Task: estimate the BLYP result for Ba2TiSnO6 in P4/mmm.
Answer: formation energy -2.76 eV/atom

Q: What does MACE-MPA-0 (machine-learned potential) give for P5Cl2 in R-3m (remark: doubtful: it includes the strain energy of another functional's geometry)?
A: The formation energy is 0.13 eV/atom.

Q: What does LDA give for GaGe11 in Cm?
A: The formation energy is 0.22 eV/atom.

Q: What does r2SCAN give for Hf3SiNb2N6 in P-3m1?
A: The formation energy is -1.28 eV/atom.

Q: What does MACE-MPA-0 (machine-learned potential) give for HfZr3S8 in Pmmm?
A: The formation energy is -1.28 eV/atom.

Q: What does SevenNet-0 (machine-learned potential) give for Sr2Mn2ZnPb3 in I4mm?
A: The formation energy is -0.04 eV/atom.

Q: What does PBE+rVV10L give for Li3PO4 (lithium phosphate) in I4/mmm (remark: doubtful: it includes the strain energy of another functional's geometry)?
A: The formation energy is -1.98 eV/atom.
In the lab, Li3PO4 (phase not stated) shows a formation enthalpy of -2095.8 kJ/mol, or -2.7152 eV/atom (298.15 K).

Task: estimate the LDA result for In2SeS in Pm (Pm-type order, 61% pairs of dissimilar atoms) (remark: doubtful: it includes the strain energy of another functional's geometry).
Answer: formation energy -0.53 eV/atom

Q: What does rev-vdW-DF2 give for 2H-BaMnO3 in P63/mmc (remark: not the ground state; doubtful: it includes the strain energy of another functional's geometry)?
A: The formation energy is -2.47 eV/atom.

Task: estimate the PET-OMat-S (machine-learned potential) result for Ti6AlBSb in P-6.
Answer: formation energy -0.44 eV/atom

Q: What does LAK give for Ge5Sn3 in P3m1 (remark: doubtful: it includes the strain energy of another functional's geometry)?
A: The formation energy is 0.06 eV/atom.

Q: What does r2SCAN give for Ti4PdNi3Si4 in Pm?
A: The formation energy is -0.86 eV/atom.

Task: estimate the PBE+D3(BJ) result for Cd6S3SeTe2 in P3m1 (remark: doubtful: it includes the strain energy of another functional's geometry).
Answer: formation energy -0.58 eV/atom

Q: What does PBE give for AuAg in Pm-3m?
A: The formation energy is -0.02 eV/atom.
In the lab, Ag0.5Au0.5 (alloy, Fm-3m) shows a formation enthalpy of -0.95 kcal/mol (solid solution).

Q: What does PBE give for Ni3AlBi in P-6m2?
A: The formation energy is 0.00 eV/atom.

Q: What does PBE give for CdGa2S4 (cadmium thiogallate) in Fd-3m (remark: doubtful: it includes the strain energy of another functional's geometry)?
A: The formation energy is -0.55 eV/atom.

Q: What does PET-OMat-S (machine-learned potential) give for Mo2SSe3 in P3m1 (remark: doubtful: it includes the strain energy of another functional's geometry)?
A: The formation energy is -0.70 eV/atom.

Q: What does RPBE give for Sn3PtS8 in R-3m (remark: doubtful: it includes the strain energy of another functional's geometry)?
A: The formation energy is -0.32 eV/atom.

Q: What does PBEsol give for Co2NiSi6 in Cmmm?
A: The formation energy is -0.54 eV/atom.

Q: What does PBE give for tetragonal SrNbO3 (remark: doubtful: it includes the strain energy of another functional's geometry)?
A: The formation energy is -2.75 eV/atom.

Q: What does LDA give for Ge2SbGaS5 in P3m1 (remark: doubtful: it includes the strain energy of another functional's geometry)?
A: The formation energy is -0.42 eV/atom.

Q: What does RPBE give for HfZr3N4 in P-3m1 (P-3m1-type order, 25% pairs of dissimilar atoms)?
A: The formation energy is -1.72 eV/atom.

Task: estimate the rVV10 result for Ti2TaRu3 in P4/mmm (remark: doubtful: it includes the strain energy of another functional's geometry).
Answer: formation energy -0.61 eV/atom

Task: estimate the PBE result for InAgS in Cmme.
Answer: formation energy -0.05 eV/atom